{"formula": "LaPSe", "sg": "Pnma", "xc": "DFT (r2SCAN)", "remark": "doubtful: the gap is so narrow that the bands may be crossed or inverted", "theoretical bandgap energy [eV]": 0.09}
{"formula": "thoreaulite (SnTa2O6)", "case": "Fe dopant on a Sn site, substituted fraction x = 1/4", "xc": "HISS", "theoretical width of the largest electronic gap close to E_F [eV]": 3.516, "theoretical occupied-unoccupied gap [eV]": 3.516, "net spin magnetisation per cell [Bohr magnetons]": 4, "largest atomic spin magnetic moment [Bohr magnetons]": 3.516}
{"formula": "lanthanum manganese nitride (La3Mn2N5)", "sg": "Immm", "case": "(1 0 0) slab, d_slab = 3.6 Å", "xc": "hybrid DFT (HSE06)", "remark": "not the ground state; doubtful", "conduction band minimum below the vacuum level [eV]": 1.43}
{"formula": "intermetallic Nb3Cr", "sg": "Fm-3m", "case": "neutral Cr vacancy, Nb-rich limit, 32-atom supercell", "xc": "LAK", "remark": "doubtful: it includes the strain energy of another functional's geometry", "E_f [eV]": 3.13}
{"formula": "caesium manganese bromide", "sg": "P63/mmc", "case": "(10-10) slab, d_slab = 19.6 Å", "xc": "hybrid DFT (HSE06)", "remark": "not the ground state", "theoretical bandgap energy [eV]": 3.93}
{"formula": "indium aluminum phosphide (In4Al3P7)", "sg": "R3m", "case": "neutral Al self-interstitial, simulation box of 42 atoms", "xc": "hybrid DFT (HSE06)", "theoretical occupied-unoccupied gap [eV]": 0.000}
{"formula": "Ca2RhGeSn", "sg": "C2/m", "case": "(0 1 0) slab, d_slab = 8.8 Å", "xc": "hybrid DFT (HSE06)", "near-Fermi-level density of states (DOS, window half-width ≈ 0.2 eV) [states/eV per atom]": 0.315}
{"formula": "manganese aluminum silicide (Mn2AlSi)", "sg": "P4/mmm", "case": "(1 1 0) slab, d_slab = 4.1 Å", "xc": "hybrid DFT (HSE06)", "electron work function [eV]": 4.43}
{"formula": "intermetallic Y2PtGa8", "sg": "P4/mmm", "case": "neutral Ga vacancy (site 2 of 3), 33-atom supercell, elemental reference states", "xc": "SevenNet-l3i5 (machine-learned potential)", "E_f [eV]": 0.80}
{"formula": "intermetallic Sc2Co3Pt", "sg": "R-3m", "case": "Zn dopant on a Co site, with 16.7% zinc", "xc": "DFT-PBEsol", "near-Fermi-level density of states (DOS, window half-width ≈ 0.4 eV) [states/eV per atom]": 0.973, "spin polarization around the Fermi energy [%]": -33.04, "net spin magnetisation per cell [Bohr magnetons]": 3.861, "largest atomic spin magnetic moment [Bohr magnetons]": 1.058}
{"formula": "niobyl arsenate", "sg": "P4/n", "case": "(1 0 0) slab, d_slab = 9.9 Å", "xc": "optB86b-vdW", "VBM depth below vacuum [eV]": 7.74}
{"formula": "intermetallic Pt2CuGa", "sg": "I4/mmm", "case": "neutral Ga vacancy, simulation box of 32 atoms", "xc": "DFT-PBEsol", "near-Fermi-level density of states (DOS, window half-width ≈ 0.4 eV) [states/eV per atom]": 0.321}
{"formula": "ZrHf6CN6", "sg": "R3m", "case": "neutral C-on-N antisite (site 2 of 6), 56-atom supercell, elemental reference states", "xc": "DFT (r2SCAN)", "E_f [eV]": 0.97}
{"formula": "intermetallic CrFeRh14", "sg": "P4/mmm", "case": "neutral Fe-on-Rh antisite (site 2 of 5), simulation box of 32 atoms", "xc": "DFT (r2SCAN)", "average nearest-neighbor outward relaxation at the defect site [Å]": -0.007, "max. displacement of host atoms [Å]": 0.013}
{"formula": "potassium hexafluorotechnetate(IV)", "sg": "P-3", "case": "Ba dopant on a K site, substituted fraction x = 1/6", "xc": "vdW-DF-cx", "remark": "doubtful: it includes the strain energy of another functional's geometry", "energy of substitution [eV]": -2.82}
{"formula": "CaAsSe3", "sg": "P1", "case": "I dopant on a Se site (site 4 of 6), substituted fraction x = 1/18", "xc": "DFT (LDA)", "remark": "doubtful: it includes the strain energy of another functional's geometry", "energy of substitution [eV]": -0.15}
{"formula": "hexagonal pentatitanium trisilicide", "case": "Pt dopant on a Si site, substituted fraction x = 1/12", "xc": "DFT (r2SCAN)", "unit cell dimension a [Å]": 7.462, "length of lattice vector c [Å]": 5.130, "⟨d_NN⟩ (dopant site, 11-fold coordination) [Å]": 2.731, "change in cell volume per atom [%]": 0.753}
{"formula": "tantalum niobium iron boride (TaNbFe2B2)", "sg": "Amm2", "case": "neutral Nb vacancy, simulation box of 30 atoms", "xc": "DFT-PBEsol", "near-Fermi-level density of states (DOS, window half-width ≈ 0.4 eV) [states/eV per atom]": 0.502, "spin polarization around the Fermi energy [%]": -9.19, "net spin magnetisation per cell [Bohr magnetons]": 19.61, "largest atomic spin magnetic moment [Bohr magnetons]": 2.339}
{"formula": "intermetallic Rh3Ni2CuAl6", "sg": "C2/m", "case": "(0 0 1) slab, d_slab = 18.7 Å", "xc": "DFT-PBEsol", "surface energy per unit area [J/m²]": 1.75}
{"formula": "potassium yttrium indium chloride (KYIn2Cl6)", "sg": "R3", "case": "neutral In vacancy (site 2 of 2), simulation box of 30 atoms", "xc": "DFT-PBEsol", "net spin magnetisation per cell [Bohr magnetons]": 1, "largest atomic spin magnetic moment [Bohr magnetons]": 0.364}
{"formula": "hexagonal boron nitride", "case": "Pb dopant on a B site, substituted fraction x = 1/24", "xc": "rVV10", "net spin magnetisation per cell [Bohr magnetons]": 1, "largest atomic spin magnetic moment [Bohr magnetons]": 0.153}
{"formula": "BaI4", "sg": "P-1", "case": "(100) surface, 23.0 Å film", "xc": "HISS", "remark": "doubtful: it includes the strain energy of another functional's geometry", "surface energy per unit area [J/m²]": 0.13}
{"formula": "calcium tungsten nitride (Ca3WN3)", "sg": "P63/m", "case": "P dopant on a N site, substituted fraction x = 1/12", "xc": "DFT (r2SCAN)", "unit cell dimension a [Å]": 7.612, "length of lattice vector c [Å]": 5.126, "d_avg (doped site to nearest atom) [Å]": 2.332, "change in cell volume per atom [%]": 3.465}
{"formula": "Cr3Si-type PtNb3", "case": "Si dopant on a Pt site, substituted fraction x = 1/8", "xc": "DFT-PBEsol", "near-Fermi-level density of states (DOS, window half-width ≈ 0.4 eV) [states/eV per atom]": 0.970}